bare Ru(10-10), reaction MoO2Cl2 → MoO2Cl* + Cl* at a full inhibitor layer of aniline (bound by aniline → C6H6N* + ½ H2; 3.3 per nm²), less one molecule per cell,, 0.92 nm² cell, gas at 10 Pa
functional: transition-state theory on rev-vdW-DF2//r²SCAN+rVV10
remark: not checked against measurements; from a constrained structure, not a true saddle; its electronic state is in doubt; r2SCAN+rVV10's magnetism here may be an artefact; with estimated vibrations
Arrhenius activation energy E_a with the adsorbed state as initial state, T = 400 °C: 0.53 eV
log10 of the rate constant from the adsorbed state in s⁻¹ at 400 °C: 9.2
log10 of the backward rate constant (s⁻¹) at 400 °C: 12.5
log10 of the one-way (forward) rate per site in s⁻¹ at 400 °C, with no reverse reaction: 4.2

amorphous SiO2 with 4.1 OH/nm², reaction C4H11O2Si* + H2O → C4H12O3Si + H* at a full inhibitor layer of butyltrihydroxysilane (bound by Si(nBu)(OH)3 + H* → SiC4H11O2* + H2O; 2.8 per nm²), 1.45 nm² surface unit cell, gas-phase pressure of 10 Pa
functional: transition-state theory on ωB97M-V//r²SCAN+rVV10
remark: r2SCAN+rVV10 missed its lab check on layers' densities and losses; one patch of a glass that a learned potential made; the slab has a lower form
Arrhenius activation energy E_a with the adsorbed state as initial state, T = 250 °C: 1.73 eV
log10 of the rate constant from the adsorbed state in s⁻¹ at 250 °C: -5.3
log10 of the backward rate constant (s⁻¹) at 250 °C: 0.9
−k_B d ln k_des/d(1/T) of the gaseous product at 250 °C: 1.19 eV
log10 k in s⁻¹ for the product desorption step at 250 °C: 8.4
lg of the reactive collision probability at the surface at 250 °C: -14.7

TiN (100), bare, reaction [C6H6N]* + WOCl4 → Cl* + [C6H6N]WOCl3 at a full inhibitor layer of aniline (bound by aniline → C6H6N* + ½ H2; 4.5 per nm²), 1.78 nm² surface unit cell, gas-phase pressure of 10 Pa
functional: transition-state theory on optB88-vdW//r²SCAN+rVV10
remark: not checked against measurements; from a constrained structure, not a true saddle; the adsorbed precursor is ionized, so this holds only at about one per cell; the top may be a constrained point on the way into the layer; with estimated vibrations
Arrhenius activation energy E_a with the adsorbed state as initial state, T = 400 °C: 1.77 eV
log10 of the rate constant from the adsorbed state in s⁻¹ at 400 °C: -2.1

amorphous HfO2 with 6.7 OH/nm², reaction O-H* + HfCl4 → O-HfCl3* + HCl at a full inhibitor layer of 1-hexyne (bound by BuCCH + OH* → C6H9* + H2O; 5.0 per nm²), 1.19 nm² surface unit cell, gas-phase pressure of 10 Pa
functional: transition-state theory on ωB97M-V//r²SCAN+rVV10
remark: not checked against measurements; one patch of a glass that a learned potential made; with estimated vibrations
Arrhenius activation energy E_a with the adsorbed state as initial state, T = 250 °C: 0.05 eV

bare tungsten(110), reaction [C6H6N]* + AlCl3 → Cl* + [C6H6N]AlCl2* at a full inhibitor layer of aniline (bound by aniline → C6H6N* + ½ H2; 2.7 per nm²), 1.48 nm² surface unit cell, gas-phase pressure of 10 Pa
functional: transition-state theory on rev-vdW-DF2//r²SCAN+rVV10
remark: not checked against measurements; with estimated vibrations
Arrhenius activation energy E_a with the adsorbed state as initial state, T = 250 °C: 1.20 eV
log10 of the rate constant from the adsorbed state in s⁻¹ at 250 °C: 1.6
log10 of the backward rate constant (s⁻¹) at 250 °C: 4.6
log10 of the one-way (forward) rate per site in s⁻¹ at 250 °C, with no reverse reaction: 1.6

bare Cu(111), reaction Hf(OiPr)4 → C12H27HfO4* + H* (by C-H scission; Hf(OiPr)4 = tetraisopropoxohafnium) at a full inhibitor layer of acetic acid (bound by AcOH → C2H3O2* + ½ H2; 6.7 per nm²), 1.48 nm² cell, gas at 10 Pa
functional: transition-state theory on rev-vdW-DF2//r²SCAN+rVV10
remark: not checked against measurements; the inhibitors move aside, over an unknown barrier; with estimated vibrations
Arrhenius activation energy E_a with the adsorbed state as initial state, T = 250 °C: 2.76 eV
log10 of the rate constant from the adsorbed state in s⁻¹ at 250 °C: -14.1
lg of the reactive collision probability at the surface at 250 °C: -28.6